| formula | case | method | remark | O 1s core-level binding energy shift relative to the O average in the defect-free film [eV] |
|---|---|---|---|---|
| low-density a-InGaZnO4 (ρ = 4.75 g/cm³) | O atom (neighbours Ga at 1.88 Å (which has 4 O), Ga at 1.91 Å (4 O), In at 2.29 Å (5 O); 2.28 Å from the defect) at an O vacancy (charge +2; the missing O was bonded to 2 In and 1 Ga; nearest metals In at 1.9 Å, In at 2.5 Å, Ga at 2.7 Å, Ga at 3.4 Å and In at 3.8 Å) | HSE06 ΔSCF on r²SCAN geometries | not checked against measurements; a learned potential made the glass; without the cell's charged background, about 0.2 eV higher per unit of positive charge | 0.65 |